{"compound": "ordered Mg₀.₇₅Hg₀.₂₅", "space_group": "R32, rhombohedral", "system": "crystal structure from r2SCAN", "method": "LAK + Boltzmann transport with a constant mean free path", "remark": "not checked against measurements", "three-axis-averaged transverse orbital Δρ/ρ(0) at Bℓ = 100 T nm (ℓ the mean free path) [%]": 9.1, "three-axis-averaged transverse orbital Δρ/ρ(0) at Bℓ = 1000 T nm (ℓ the mean free path) [%]": 150, "orbital magnetoresistance with field parallel to current (average of three axes, B times mean free path = 100 T nm) [%]": 4.9, "orbital magnetoresistance with field parallel to current (average of three axes, B times mean free path = 1000 T nm) [%]": 60}
{"compound": "bare (110)-oriented molybdenum surface", "system": "ordered monolayer of the thiol C12H26S (R-SH → RS* + ½ H2, R = dodecyl)", "method": "r²SCAN+rVV10 on rev-vdW-DF2 geometries", "remark": "this kind of calculation missed its lab check", "coverage Γ of lowest E per molecule (tested at 3.58, 4.09 and 4.77) [molecules/nm²]": 3.58}
{"compound": "a-SiO₂ with a surface OH coverage of 4.1 per nm²", "system": "reaction O-H* + HfCp(NMe2)3 → O-Hf(C5H5)(NMe2)2* + HNMe2 (HfCp(NMe2)3 = (cyclopentadienyl)tris(dimethylamido)hafnium) at a full inhibitor layer of butanoic acid (bound by nPrCOOH + OH* → C4H7O2* + H2O; 3.4 per nm²), less one molecule per cell,, simulation cell cross-section 1.45 nm²", "method": "ωB97M-V//r²SCAN+rVV10", "remark": "not checked against measurements; from a constrained structure, not a true saddle; one patch of a glass that a learned potential made; the slab has a lower form", "apparent activation energy relative to the separated reactants [eV]": -1.49, "inhibitor-induced shift in transition-state energy (inhibited minus uninhibited surface, each at its best site) [eV]": 0.22}
{"compound": "gaseous [MoMe5]2", "method": "ωB97M-V//PBE0-D3(BJ)", "remark": "spin-contaminated; a ground state's spin is unsure", "E(triplet) − E(singlet) [kJ/mol]": 0.0}
{"compound": "amorphous InGaZnO₄ with a low mass density of 5.24 g cm⁻³", "system": "In atom (bonded to 5 O; 3.39 Å from the defect) at an O vacancy holding two H (charge +2; as one H on metal and a hydroxyl; the missing O was bonded to 2 Ga and 2 Zn; nearest metals Ga at 1.8 Å, Ga at 1.9 Å, Zn at 2.6 Å, Zn at 3.4 Å and Zn at 3.6 Å)", "method": "DFT-r2SCAN", "remark": "not checked against measurements; a learned potential made the glass; includes a lasting rearrangement of the glass; without the cell's charged background, about 0.2 eV higher per unit of positive charge; with the core hole its sign may differ", "initial-state In 1s core-level binding energy shift relative to the In average in the defect-free film [eV]": 0.00, "initial-state indium 1s core-electron binding energy minus that of the same atom without the defect [eV]": 0.21}
{"compound": "amorphous Al2O3 with 7.2 OH per nm²", "system": "surface O atom (bonded to H and 2 Al; donating an H bond to O; 2.5 Å below the adsorbate-free surface's top heavy atom) beside reacted MeSO3H (split into CH3O3S (on Al) and H (on O)), coverage 0.90 per nm²", "method": "HSE06 ΔSCF on r²SCAN+rVV10 geometries", "remark": "its lab check passed, but had no case like this; one small patch, and a learned potential made the glass; the surface is metastable, as it has a lower form; other products may be lower", "BE(O 1s) relative to E_vac of the surface prior to adsorption (single-line experimental calibration) [eV]": 538.10, "O 1s CLS relative to the substrate component [eV]": 2.11}
{"compound": "a-In-Ga-O (cation ratio In:Ga = 1:2)", "system": "In atom (bonded to 5 O at 2.04 to 2.24 Å), pristine, quenched model 1", "method": "HSE06 on r²SCAN geometries", "remark": "such values missed their lab check, which had only other elements; a learned potential made the glass", "¹¹⁵In quadrupolar coupling constant C_Q [MHz]": 398}
{"compound": "amorphous InGaZnO_x (In/Ga/Zn molar ratio 1/1/4)", "system": "Ga atom (neighbours O at 1.79, 1.82 and 1.83 Å; H at 1.84 Å; nearest metal In at 3.15 Å; 1.84 Å from the defect) at an O vacancy holding one H (charge +1; as H on metal; the missing O was bonded to 2 Ga and 1 Zn; nearest metals Zn at 1.9 Å, Ga at 1.9 Å, Ga at 1.9 Å, Ga at 3.2 Å and Ga at 3.4 Å)", "method": "r²SCAN ΔSCF", "remark": "not checked against measurements; a learned potential made the glass; without the cell's charged background, about 0.2 eV higher per unit of positive charge", "XPS chemical shift ΔEb of the Ga 2p level relative to its mean in the defect-free film [eV]": 0.34}
{"compound": "titanium nitride Ti₂N", "space_group": "P4₂/mnm, tetragonal", "system": "tantalum diffusing by the vacancy mechanism, substituting for Ti, as a complex with a vacant Ti site", "method": "optB86b-vdW on r²SCAN geometries", "remark": "not checked against measurements", "solute–vacancy binding energy (positive = attractive) [eV]": 0.21}
{"compound": "Si_3≡Si• defect near the interface of the Hf₀.₅Zr₀.₅O₂/SiO₂/Si(001) stack", "system": "at a depth of 0.7 Å in Si, measured from interface 4 between its lower (001) face and SiO₂", "method": "HISS", "remark": "one site in one model; shallow levels aren't counted", "ground-state charge state in the p-type limit (EF at the Si VBM) [e]": 1, "equilibrium charge state at EF = EC in Si [e]": -1}
{"compound": "interstitial O₂ molecule in amorphous In-Ga-Zn oxide (In:Ga:Zn = 10:1:1)", "system": "at a site next to a void, relaxing in charge state 0 to triplet O₂ with one O–Zn bond of 2.49 Å and the other O not bonded to any metal, Fermi level at the CBM, relative to O₂ gas", "method": "DFT-r2SCAN", "remark": "a learned potential made the glass; not checked against measurements, and a related check on crystals missed; without dispersion; one site in one model; includes a lasting rearrangement of the glass", "formation energy in charge state -1 [eV]": 0.45, "formation energy in charge state -2 [eV]": -0.16}
{"compound": "amorphous InGaZnO_x (In/Ga/Zn molar ratio 5/1/6)", "system": "In atom (bonded to 6 O; to 5 O without the defect; 3.75 Å from the defect) at an O vacancy (charge 0; the missing O was bonded to 3 In; nearest metals In at 1.3 Å, In at 2.2 Å, In at 3.0 Å, Zn at 3.3 Å and In at 3.3 Å)", "method": "DFT-r2SCAN", "remark": "such values missed their lab check, which had only other elements; a learned potential made the glass; includes a lasting rearrangement of the glass", "¹¹⁵In quadrupolar coupling constant C_Q [MHz]": 195, "electric field gradient asymmetry parameter": 0.27}
{"compound": "electron-induced ion-pair dissociation of gaseous SnH₃(NiPr₂) into the SnH₃⁻ anion and a rearranged NiPr₂⁺ cation", "method": "B2GP-PLYP-D3(BJ)//ωB97X-D3(BJ)", "remark": "not checked against measurements", "thermochemical onset at 0 K [eV]": 5.80}
{"compound": "gaseous (bis(trimethylsilyl)amido)diethylindium (InEt2(hmds))", "system": "Si atom (bonded to N and 3 C; one of 2 alike), isolated molecule", "method": "r²SCAN ΔSCF on r²SCAN+rVV10 geometries", "remark": "its lab check passed, but lacked some of these elements", "EB(Si 2p3/2) (E_vac = 0, calibrated to one experimental line) [eV]": 105.45, "silicon 2p3/2 core-electron binding energy shift (ΔCEBE) from Si bonded to 4 H in gaseous SiH₄ [eV]": -1.65, "Si 2p3/2 initial-state shift vs. Si bound to 4 H in SiH₄(g) [eV]": -0.77, "screening contribution to the Si 2p3/2 binding energy shift with respect to Si bound to 4 H atoms in gaseous SiH₄ [eV]": -0.88}
{"compound": "Cu2O(100) with 5.6 bridging OH per nm² (a model of copper's native oxide)", "system": "reaction Hf(NMe2)4 → Hf(NMe2)3* + NMe2* (Hf(NMe2)4 = tetrakis(dimethylamido)hafnium) at a full inhibitor layer of 3-hexyne (bound by hexyne + H* → C6H11*; 2.8 per nm²), less one molecule per cell,, 1.43 nm² cell, gas at 10 Pa", "method": "transition-state theory on r²SCAN+rVV10", "remark": "not checked against measurements; a product has no bond to the surface, and might desorb; an unconfirmed saddle; the product can fall back, so it assumes a further step that takes 1 s; with estimated vibrations", "log10(net TOF / s⁻¹) at 150 °C, without competing reactions": -10.5, "log10(net TOF / s⁻¹) at 250 °C, without competing reactions": -12.3, "log10(net TOF / s⁻¹) at 350 °C, without competing reactions": -13.5}
{"compound": "reaction Pt(CH3)2(cod)(g) + SiH3CH3(g) → PtSi(s) + 11/2 C2H2(g) + 13/2 H2(g)", "system": "cod: 1,5-cyclooctadiene", "method": "ωB97M(2) with measured sublimation enthalpies and rev-vdW-DF2's formation energy of the solid", "remark": "the same calculation in ωB97M-V missed its lab check", "change in enthalpy on reaction, ΔH, at 298 K [eV]": 11.40}
{"compound": "heavily As-doped Si₃Ge (P-4m2) with 3.12% substitution on the Ge sublattice (3.8×10²⁰ cm⁻³)", "system": "long-range-ordered alloy, regularly spaced neutral dopants, constrained to the pristine r2SCAN cell, no SO coupling", "method": "TASK on r²SCAN geometries", "remark": "not checked against measurements; the sampled k-points may miss some valleys", "εF − εc [eV]": 0.355}
{"compound": "Ge-doped tetragonal Hf₀.₅Zr₀.₅O₂ (P42/nmc) with 9.38% of the cation sites substituted", "system": "zero pressure, one Zr₁₅Hf₁₄Ge₃O₆₄ SQS", "method": "r²SCAN+rVV10", "remark": "the tetragonal cell is distorted, and is tetragonal only on average", "average transverse effective charge Z*T of Ge [e]": 3.96, "average transverse effective charge Z*T of Hf [e]": 5.28, "average transverse effective charge Z*T of Zr [e]": 5.36, "average transverse effective charge Z*T of O [e]": -2.60}
{"compound": "an intermediate of the gas-phase ligand exchange Rh(CH2CHCHCH2)Cp + Al(CH3)3 → Rh(CH2CHCHCH2)(CH3) + Al(CH3)2Cp", "system": "singlet, with both the old and the new bonds", "method": "ωB97X-D3(BJ)", "relative entropy at 298 K and 1 bar (vs. separated reactants) [J/(mol K)]": -198.2, "length of the additional Rh-Al bond between the two reactants [Å]": 2.60, "Rh-Al Mayer bond order (extra bond between the reactants)": 0.26, "Σq_Hirshfeld (atoms of reactant 1) [e]": 0.21}
{"compound": "clean GaAs(110)", "system": "reaction Mg(C5H5)2(g) → MgC5H5* + C5H5* (dissociative adsorption; MgC5H5 goes to the As atom and C5H5 to the Ga atom) at two bonded surface atoms (bare Ga and bare As), 1.35 nm² cell", "method": "r²SCAN+rVV10", "remark": "the saddle covers only part of the step", "zero-point vibrational energy (ZPVE) correction to the barrier height, measured from the adsorbed state [eV]": -0.02, "zero-point energy correction to the transition-state energy relative to the separated reactants [eV]": -0.01}
{"compound": "Pca2_1 HfO₂ (101) slab in vacuum (8 cation layers)", "system": "polar axis along c, 1 NH₃ adsorbed on each surface per 36 Å² cell", "method": "r²SCAN+rVV10", "remark": "not checked against measurements; it may have no barrier to the lower form; only metastable", "cation Bader charge averaged over cation layer 1 (layer 1 at the positive polar face) [e]": 2.60, "cation Bader charge averaged over cation layer 2 (layer 1 at the positive polar face) [e]": 2.65, "cation Bader charge averaged over cation layer 3 (layer 1 at the positive polar face) [e]": 2.66, "cation Bader charge averaged over cation layer 4 (layer 1 at the positive polar face) [e]": 2.66, "cation Bader charge averaged over cation layer 5 (layer 1 at the positive polar face) [e]": 2.66, "cation Bader charge averaged over cation layer 6 (layer 1 at the positive polar face) [e]": 2.67}
{"compound": "H₃O⁺-assisted cleavage of the Zr–O bond by HF in water for the ZrF₃-OZr(OH)₃ cluster model of ZrO₂", "system": "pathway via initial coordination of the entering group to the metal, an alternative to the lowest one located, 3 additional explicit waters, preassembled etchant at 1 mol/L", "method": "r²SCAN-D4/SMD//B3LYP-D4", "remark": "this method missed its lab check; the metal has fewer neighbors than in many solids, so may react far more easily than its film; the metal may hold too few waters; ωB97M-V's barriers on metals are below measured ones; forms with a further bridge, which can be much lower, were left out", "activation free energy at 25 °C (largest rise from the reactants or any earlier minimum) [kJ/mol]": 54.3}
{"compound": "fcc copper (111) junction with a 15-atomic-plane N-terminated rock-salt TiN(111) liner", "system": "written from the bottom layer up, lattice-matched with 13:9:13 surface cells, strains up to 1%, close-packed rows misoriented by 14° at the lower interface and 14° at the upper, upper lead in the same crystal orientation as the lower", "method": "r²SCAN + Landauer transport", "remark": "this method missed its lab check on sharp joins of pure metals; an idealized interface", "resistance–area product (RA) [fΩ m²]": 2.87, "mean probability of electron backscattering at the interface [%]": 76.2, "Landauer conductance per unit cross-sectional area [×10¹⁵ S/m²]": 0.2655}
{"compound": "reaction Ru(Me-amd)* → Ru(CH3NC(CH3)NCH2)* + H* on Ru/Si-terminated CsCl-type RuSi(110)", "system": "Me-amd: N,N'-dimethylacetamidinate", "method": "harmonic transition-state theory on optB88-vdW//rev-vdW-DF2", "remark": "the same calculation in rev-vdW-DF2 missed its lab check on barriers", "log₁₀ of the forward rate constant kf (s⁻¹) at 200 °C": 3.4, "log₁₀ of the forward rate constant kf (s⁻¹) at 300 °C": 5.0, "log₁₀ of the forward rate constant kf (s⁻¹) at 400 °C": 6.1, "log10(k_rev/s⁻¹) at 300 °C, per site at unit coverages": 6.8}